First-principles data

Na2Si25C24H15I [P1] by HSE06 → calculated E_gap with SO coupling 3.19 eV